Computed values

When a (001)-oriented surface of orthorhombic KNaTe in No. 62 (18.5 Å film) is calculated with GGA-PBEsol, the electron affinity is 1.70 eV.

When an atomically thin sheet of Zr3Se4S2 is calculated with GGA-PBE, the electron affinity is 5.32 eV.

When a (010)-oriented surface of monoclinic SiO2 in No. 9 (8.8 Å film) is calculated with BLYP+D3(BJ), the electron affinity is 4.66 eV. Experimentally, SiO2 (amorphous) has an electron affinity of 0.9 eV (298 K).

We ran PBE+D3(BJ) on an atomically thin sheet of monoclinic Bi3AsSe6 in No. 8 (1 layer) (remark: doubtful) and found that its electron affinity is 5.01 eV.

We ran HSE06@PBE on an atomically thin sheet of brucite H2MgO2 in No. 164 (4 layers) and found that its electron affinity is 0.81 eV.

When a (010)-oriented surface of orthorhombic SnSi2Ge3 in No. 44 (12.1 Å film, hydrogen-capped) is calculated with GGA-PBE, the electron affinity is 3.56 eV.

We ran RPBE on a (010)-oriented surface of orthorhombic ordered NbAs0.5P0.5 in No. 44 (3.4 Å film) and found that its electron affinity is 4.67 eV.

We ran GGA-PBE on the (010) surface of InGaS3 in Cm (3.8 Å film) and found that its electron affinity is 3.94 eV.

We ran DFT-LDA on an atomically thin sheet of rhombohedral CrSiTe3 in No. 148 (2 layers) and found that its electron affinity is 4.80 eV.

We ran DFT-LDA on a (110)-oriented surface of orthorhombic HfGeTe4 in No. 36 (7.7 Å film) and found that its electron affinity is 4.43 eV.

We ran r²SCAN on a (100)-oriented surface of monoclinic In2Al2S5O in No. 5 (13.6 Å film) and found that its electron affinity is 4.54 eV.

We ran PBE+D3 on the (11-20) surface of CuPt-ordered GaAlAs2 in R3m (10.1 Å film) and found that its electron affinity is 4.36 eV.

When an atomically thin sheet of monoclinic HfS3 in No. 11 (2 layers) is calculated with GGA-PBEsol, the electron affinity is 4.93 eV.

When a (010)-oriented surface of orthorhombic Ta2O5 in No. 65 (19.7 Å film) is calculated with optB88-vdW, the electron affinity is 4.90 eV. Experimentally, Ta2O5 (phase not stated) has an electron affinity of 3.3 eV.

We ran optB86b-vdW on an atomically thin sheet of monoclinic ordered In0.5Ga0.5Se0.5Te0.5 in No. 8 (3 layers) (remark: doubtful) and found that its electron affinity is 4.54 eV.

When a (10-10)-oriented surface of wurtzite CdSe in No. 186 (15.2 Å film) is calculated with r²SCAN, the electron affinity is 4.61 eV. In experiments on CdSe (hexagonal, P63mc), the electron affinity is 4.95 eV.

We ran vdW-DF on an atomically thin sheet of monoclinic BiSb3Se3Te3 in No. 8 (2 layers) (remark: doubtful) and found that its electron affinity is 4.90 eV.

We ran r²SCAN on a (100)-oriented surface of orthorhombic ordered Cd0.5Hg0.5S in No. 31 (8.5 Å film) and found that its electron affinity is 4.44 eV.

When the (11-20) surface of Li2NbBiO6 in R-3 (10.5 Å film) is calculated with AM05, the electron affinity is 6.27 eV.

We ran DFT-LDA on an atomically thin sheet of monoclinic InBr3 in No. 12 (2 layers) and found that its electron affinity is 4.43 eV.

When a (001) film of NaAsF6 (about 8 Å thick (on the ordered crystal's own axes), with Br for the outermost F) is calculated with DFT-LDA, the electron affinity is 4.85 eV.

We ran GGA-PBEsol on a (100) film of PaSb2 (about 9 Å thick, with As for the outermost Sb) and found that its electron affinity is 4.18 eV.

When a sheet of W4SeS7 in R3m (1 layer) is calculated with rev-vdW-DF2 (remark: doubtful), the electron affinity is 3.79 eV.

When the (10-10) surface of 2H-SiC in P63mc (16.1 Å film, hydrogen-capped) is calculated with GGA-PBE, the electron affinity is 2.38 eV.

When an atomically thin sheet of tetragonal BiOCl in No. 129 (2 layers) is calculated with revTPSS, the electron affinity is 4.80 eV.

When a (010)-oriented surface of monoclinic ordered BeCd0.5Zn0.5Te1.5Se0.5 in No. 8 (6.2 Å film) is calculated with GGA-PBEsol, the electron affinity is 4.01 eV.

We ran GGA-PBEsol on a (11-20)-oriented surface of rhombohedral ordered Sn0.25Si0.25Ge0.5 in No. 160 (4.1 Å film, hydrogen-capped) and found that its electron affinity is 3.12 eV.

When a (100)-oriented surface of rutile SnO2 in No. 136 (12.1 Å film) is calculated with GGA-PBE, the electron affinity is 6.66 eV. Experiment gives SnO2 (P42/mnm) an electron affinity of 4.8 eV.

When the (100) surface of CdZn2S3 in I-4m2 (5.9 Å film) is calculated with PBE+rVV10L, the electron affinity is 3.95 eV.

When the (110) surface of zinc-blende InSb in F-43m (7.0 Å film) is calculated with revPBE, the electron affinity is 4.12 eV. Measurements on it find an electron affinity of 4.59 eV (single crystal, (110) face, photoelectric threshold minus gap).

We ran GGA-PBEsol on a (11-20)-oriented surface of trigonal ordered CdS0.5Se0.5 in No. 156 (6.3 Å film) and found that its electron affinity is 4.06 eV.

When a (110)-oriented surface of orthorhombic Zn3SO2 in No. 36 (15.5 Å film) is calculated with GGA-PBE, the electron affinity is 4.79 eV.